DFT results

r2SCAN+SOC predicts that n-type carriers in YSc5N6 (#12) (remark: The undoped crystal's own electrons and holes change the coefficient by 10 μV/K or more up to 10¹⁹ per cm³ at 600 K and up to 10¹⁹ at 900 K, and the second set's often at heavier doping and lower temperature too. Those values hang on the gap, and on giving electrons and holes the same relaxation time. r2SCAN usually makes a gap too narrow. HSE06 gives these bands a gap of 0.94 eV) has a highest power factor over relaxation time (300 K) of 10 ×10¹⁰ W/(m K² s), a highest power factor over relaxation time (600 K) of 27 ×10¹⁰ W/(m K² s) and a highest power factor over relaxation time (900 K) of 48 ×10¹⁰ W/(m K² s).